Computed values

amorphous Al2O3 with 7.2 OH per nm², reaction SiH3Cl → SiH3* + Cl*, 1.11 nm² cell / ωB97M-V//r²SCAN+rVV10 (remark: not checked against measurements; a product has no bond to the surface, and might desorb; one patch of a glass that a learned potential made; the slab has a lower form) / annealed-surface reaction energy, separated reactants to adsorbed products: -1.05 eV
β-Si3N4(0001) slab carrying 6.0 OH and 6.0 NH surface groups per nm², reaction N-H* + hexyne → N-(hexyne·H)* (hexyne = 3-hexyne), A = 1.50 nm² per cell / ωB97M-V//r²SCAN+rVV10 (remark: not checked against measurements; the slab has a lower form) / reaction energy before product desorption, relative to the separated reactants: -0.38 eV
dissociation of adsorbed HN(CH3)2 into N(CH3)2* and H* on Si-terminated C54 TiSi2(111) / r²SCAN+rVV10//rev-vdW-DF2 (remark: not checked against measurements) / ΔEr (each adsorbed species calculated separately): -0.25 eV
surface decomposition of CH3CCHC* to CH2CCHC* + H* on the Al termination of θ-CuAl2(001) / rev-vdW-DF2 (remark: not checked against measurements; the surface itself rearranges) / ΔEr (each adsorbed species calculated separately): 0.55 eV
decomposition of adsorbed SiN(C(CH3)(NCH3))(CH3) to adsorbed Me-amd and an adsorbed silicon atom on Ru(0001), Me-amd: N,N'-dimethylacetamidinate / rev-vdW-DF2 (remark: not checked against measurements) / ΔEr (each adsorbed species calculated separately): -0.19 eV
amorphous SiO2 with 4.1×10¹⁴ OH/cm², reaction O-H* + Ti(NMe2)4 → O-Ti(NMe2)3* + HNMe2 (Ti(NMe2)4 = tetrakis(dimethylamido)titanium) at a full inhibitor layer of acetic acid (bound by AcOH + OH* → C2H3O2* + H2O; 3.4 per nm²), A = 1.45 nm² per cell / optB88-vdW//r²SCAN+rVV10 (remark: not checked against measurements; one patch of a glass that a learned potential made; the slab has a lower form) / reaction energy before product desorption, relative to the separated reactants: -0.75 eV / reaction energy from the separated reactants to the separated products: -0.61 eV
the reaction acac* + HI* → Hacac* + I* on Mo(110), Hacac: acetylacetone (enol), acac: acetylacetonate / RPBE//rev-vdW-DF2 (remark: not checked against measurements) / ΔEr (each adsorbed species calculated separately): -1.11 eV
Langmuir–Hinshelwood step Mo(OH)Cl4* + H* → MoCl4* + H2O* on the Si-terminated (10-11) plane of hexagonal-phase MoSi2 / r²SCAN+rVV10//rev-vdW-DF2 (remark: this method puts whole depositions too far uphill; the surface itself rearranges) / ΔEr (each adsorbed species calculated separately): 1.39 eV
CHCHCCHO(a) → CHCHCCO(a) + H(a) on the Cu(111) facet / RPBE//rev-vdW-DF2 (remark: not checked against measurements) / ΔEr (each adsorbed species calculated separately): 0.22 eV
reaction Mo((CH3)3CNH)(NH)* → Mo((CH3)3CN)(NH)* + H* on Mo/N-terminated β-Mo2N(001) / optB88-vdW//rev-vdW-DF2 (remark: this method puts whole depositions too far uphill; the program warned about an electronic state) / ΔEr (each adsorbed species calculated separately): -0.40 eV
the reaction Ru(OH)* → RuO* + H* on Al-terminated RuAl(100) / r²SCAN+rVV10//rev-vdW-DF2 (remark: this method puts whole depositions too far uphill) / ΔEr (each adsorbed species calculated separately): 0.07 eV
reaction cyclo[CH(Si)CHCHCHCH]* → (Cp)* + Si* on Si-terminated NbSi2(10-12) / optB88-vdW//rev-vdW-DF2 (remark: not checked against measurements) / ΔEr (each adsorbed species calculated separately): 0.15 eV
SnO2 in the amorphous state, reaction Sn-O + HF → Sn-F + H-O of one molecule with one Sn-O bond, mean from a sample of 3 typical bonds / r²SCAN+rVV10 (remark: this method missed its lab check on reaction energies; a learned potential made the glass; the search is unsure in glasses with a metal; many such bonds gave no path; at some sites the attacked bond doesn't fully break) / reaction energy relative to the gas-phase molecule and the pristine glass (negative = exothermic): 0.21 eV
reaction IrCp(CO)2* + H* → Ir(CO)2* + CpH* on Al/Ir-terminated IrAl(110) / optB88-vdW//rev-vdW-DF2 (remark: this method puts whole depositions too far uphill) / ΔEr (each adsorbed species calculated separately): -0.31 eV
Cu2O(100) with 5.6 bridging OH per 100 Å² (model for the native oxide on copper), reaction SiMe3(NMe2) → SiMe3* + NMe2* (with further changes of bonds; SiMe3(NMe2) = (dimethylamino)trimethylsilane), A = 1.43 nm² per cell / rev-vdW-DF2//r²SCAN+rVV10 (remark: not checked against measurements; other bonds change too) / reaction energy before product desorption, relative to the separated reactants: -1.16 eV
CHCHC* → CHC* + CH* step on ruthenium/silicon-terminated CsCl-type RuSi(110) / RPBE//rev-vdW-DF2 (remark: not checked against measurements) / ΔEr (each adsorbed species calculated separately): 1.08 eV
reaction W((CH3)3CN)2* → W(CH3C(CH2)(CH3)N)((CH3)3CN)* + H* on Si-terminated tetragonal WSi2(112) / RPBE//rev-vdW-DF2 (remark: this method puts whole depositions too far uphill) / ΔEr (each adsorbed species calculated separately): -0.75 eV
Si(100)-(2×1):H with one H on each dimer atom, etch step H(g) → H (on its neighbour Si), with the surface's Si-Si parted (the first reaction of H• near the Si-Si back bond of (*Si)2(*SiH)SiH), surface area of 1.18 nm² per cell / HSE06-D3(BJ)//r²SCAN+rVV10 (remark: not checked against measurements) / reaction energy relative to the separated reactants: -0.95 eV
hydroxyl-terminated monoclinic-phase HfO2(001) carrying 7.6 bridging OH groups per nm², etch step HF(g) → F (on 1 Hf) + H (on 1 O) (HF splitting its H-F bond, starting over Hf and O), surface area of 1.06 nm² per cell / rev-vdW-DF2//r²SCAN+rVV10 (remark: not checked against measurements) / reaction energy relative to the separated reactants: -1.42 eV
the reaction Al(CH3)3Cl* → Al(CH3)3* + Cl* on Rh(111) / RPBE//rev-vdW-DF2 (remark: this method puts whole depositions too far uphill; a pose with a barely broken bond is lower) / ΔEr (each adsorbed species calculated separately): -0.80 eV
SiCl4_ads → SiCl3_ads + Cl_ads on silicon-terminated Mo5Si3(110) / rev-vdW-DF2 (remark: not checked against measurements) / ΔEr (each adsorbed species calculated separately): -1.62 eV
bare W(110), reaction Mo(NtBu)2(NMe2)2 → Mo(NtBu)2(NMe2)* + NMe2* (Mo(NtBu)2(NMe2)2 = bis(tert-butylimido)bis(dimethylamido)molybdenum) at a full inhibitor layer of 3-hexyne (bound by hexyne → C6H9* + ½ H2; 3.4 per nm²), 1.48 nm² cell / rev-vdW-DF2//r²SCAN+rVV10 (remark: not checked against measurements; a product has no bond to the surface, and might desorb) / reaction energy before product desorption, relative to the separated reactants: 2.58 eV
HCO_ads → CO_ads + H_ads on aluminum-terminated Al3Ti(110) / RPBE//rev-vdW-DF2 (remark: not checked against measurements) / ΔEr (each adsorbed species calculated separately): -0.14 eV
Si0.5Ge0.5(100)-(2×1), with one F on each dimer atom, etch step (*Si)SiF3 → *SiF + SiF2(g) (SiF2 leaving; once the site has reacted with 2 F2), at the Si that starts bonded to F at 1.56, F at 1.58, F at 1.59 and Si at 2.34 Å, whose 1.59 Å bond breaks, whose 2.34 Å bond breaks, 1.22 nm² cell / HSE06-D3(BJ)//r²SCAN+rVV10 (remark: r2SCAN+rVV10 missed its lab check on desorption; may include the relief of strain in an etched pit; one random arrangement of the alloy) / reaction energy (products separated): 2.37 eV